DFT (LDA) run on (110)-oriented cubic InN surface, 3.6 Å film (remark: doubtful: it includes the strain energy of another functional's geometry) finished: surface energy = 1.28 J/m2
DFT-PBEsol run on Ag₄I₃Br (space group Pm3̄m) finished: bulk modulus = 48 GPa
HSEsol run on BiSbSeTe₂ (space group P2₁/m), free-standing 2D crystal, 1 layer finished: calculated smallest direct gap = 1.429 eV
r2SCAN+rVV10 run on (100)-oriented TiNiSi₂ surface (space group Pmn2₁), 9.5 Å film finished: work function = 4.40 eV
DFT-PBEsol run on In₂GaSb₃ (space group P3m1) (remark: doubtful) finished: density of states within about 0.2 eV of the Fermi level = 0.026 states/eV per atom
DFT-r2SCAN run on CaPdPb (space group P6̄2m), neutral palladium vacancy (next to 3 Ca and 6 Pb), 27-atom cell finished: mean outward shift of the defect site's first shell of neighbours = -0.034 Å, largest shift of a host atom = 0.158 Å
DFT-PBEsol run on (112̄0)-oriented InGaSbBi surface (space group R3m), 4.5 Å film finished: electron affinity = 3.78 eV
DFT-PBE run on Pt2PbO4 (space group P-1), Sn substituting for Pt (site 3 of 4), 1 in 8 finished: density of states within about 0.4 eV of the Fermi level = 0.213 states/eV per atom
DFT-PBEsol run on Ru2FeSn (space group Fm-3m), (110) surface, 6.5 Å film finished: work function = 4.66 eV
DFT-PBE run on ScVSi₂S₂ (space group P4mm) finished: lattice constant a = 3.451 Å, lattice constant c = 7.777 Å
DFT-PBE run on (001)-oriented β-FeB surface (space group Pnma), 7.9 Å film (remark: doubtful: it includes the strain energy of another functional's geometry) finished: surface energy = 2.78 J/m2
DFT-PBE run on NbW2 (space group Fmmm), (100) surface, 8.0 Å film finished: surface energy = 3.44 J/m2
rev-vdW-DF2 run on TiMoN₂ (space group P3̄m1), neutral hydrogen at an interstitial site, under +0.5% of biaxial strain in the (0001) plane, 36-atom cell finished: density of states within about 0.4 eV of the Fermi level = 0.334 states/eV per atom
rSCAN run on InGaSb₂ (space group R3m) (remark: doubtful) finished: density of states within about 0.4 eV of the Fermi level = 0.031 states/eV per atom
DFT-r2SCAN run on Pt₂Pd₂GeSi₃ (space group Pm), germanium-site gallium, 1 in 4 (remark: doubtful: it includes the strain energy of another functional's geometry) finished: substitution energy = -0.76 eV
HSE03 run on In₃GaSe₃S (space group P3m1) finished: calculated widest gap near the Fermi level = 1.020 eV, calculated gap between filled and empty levels = 1.020 eV